Computed values

Au2 Sc1 Si1 [Cmcm] was studied in BEEF-vdW (remark: doubtful: it includes the strain energy of another functional's geometry), where its energy of formation equals -0.5 eV/atom.
Within PET-OMat-S (machine-learned potential), Co2 Ni7 Pt2 [C2/m] is found to have an energy of formation of 0.0 eV/atom.
Within PBEsol, Cu2 Si2 Zr1 [I4/mmm] is found to have an energy of formation of -0.5 eV/atom.
Ge1 Sc8 Se4 Sn3 [R-3m] was studied in PET-OMAD-S (machine-learned potential), where its energy of formation equals -1.2 eV/atom.
Within PET-OMat-S (machine-learned potential), Au2 Hf1 Zn1 [Fm-3m] is found to have an energy of formation of -0.5 eV/atom.
Within vdW-DF2, Mg2 S2 Te1 Zn1 [Cmc2<sub>1</sub>] is found to have an energy of formation of -1.3 eV/atom.
Ag1 W7 [Cmmm] was studied in PET-OMat-S (machine-learned potential), where its energy of formation equals 0.2 eV/atom.
Ga2 La1 Mg1 Ni2 [P-3m1] was studied in HSE06 (remark: doubtful: it includes the strain energy of another functional's geometry), where its energy of formation equals -0.5 eV/atom.